| Compound | Space group | Functional | Remark | ΔEf [eV atom⁻¹] | experimental value |
|---|---|---|---|---|---|
| Co₂HfSn | P4₂/mmc, no. 131 | PET-OMat-S (machine-learned potential) | - | -0.25 | - |
| C₁₀H₈N₂O₂Te | P1̄, no. 2 | rVV10 | - | -0.10 | - |
| AgF₆KZn₂ | P4/mmm, no. 123 | GGA-PBEsol | - | -2.12 | - |
| AlPbTa₄ | I422, no. 97 | rev-vdW-DF2 | doubtful: it includes the strain energy of another functional's geometry | 0.44 | - |
| MnO₆Sc₂Ti | R3, no. 146 | BEEF-vdW | doubtful: it includes the strain energy of another functional's geometry | -3.04 | - |
| Al₂CaO₅Sr | Cm, no. 8 | WC | doubtful: it includes the strain energy of another functional's geometry | -3.06 | - |
| Ge₄NiPt₃ | Pm, no. 6 | DFT-LDA | doubtful: it includes the strain energy of another functional's geometry | -0.47 | - |
| CrHfN₄Ti₂ | R3m, no. 160 | MACE-MPA-0 (machine-learned potential) | - | -1.43 | - |
| c-S₂Ti | - | GGA-PBEsol | - | -1.47 | S2Ti (hexagonal, P-3m1): formation enthalpy = -407.1 kJ/mol (298 K) |
| Se₅Sn₃TeZn₃ | C2/m, no. 12 | r²SCAN | - | -0.35 | - |
| MgO₃Zr | P4mm, no. 99 | r²SCAN | - | -3.07 | - |
| B2CO | I-42d | RPA@r2SCAN | - | -1.02 | - |
| ZrNbSnS6 | Cm | PET-MAD-S 1.6 (machine-learned potential) | doubtful: it includes the strain energy of another functional's geometry | -1.14 | - |
| AgCu₂₁Ir₂ | P2/m, no. 10 | r²SCAN | - | 0.06 | - |
| Cu4Zr2Te5S | Cm | DFT-LDA | doubtful: it includes the strain energy of another functional's geometry | -0.50 | - |
| AgAuCaSeSiTe₃ | P1, no. 1 | WC | doubtful: it includes the strain energy of another functional's geometry | -0.36 | - |
| Pb₂S₅Se₂Zn₅ | R3m, no. 160 | r²SCAN | - | -0.74 | - |
| layered hexagonal MgMoN₂ | - | RPA@PBEsol | doubtful: it includes the strain energy of another functional's geometry | -0.94 | - |
| HfPtSe₂Te₂ | C2/m, no. 12 | MS0 | doubtful: it includes the strain energy of another functional's geometry | -0.70 | - |
| Cr₃Se₄ | R3̄, no. 148 | DFT-LDA | doubtful: it includes the strain energy of another functional's geometry | -0.47 | - |
| AgAs₂Sc₃Te₂ | P4̄m2, no. 115 | r²SCAN | - | -0.96 | - |
| La₂Mg₄PtZn | Amm2, no. 38 | r2SCAN+SOC | - | -0.47 | - |
| CHf₂In₂ | R3̄m, no. 166 | DFT-LDA | - | -0.61 | - |
| In₆S₂Se₃ | R3̄m, no. 166 | PET-OMat-S (machine-learned potential) | - | -0.42 | - |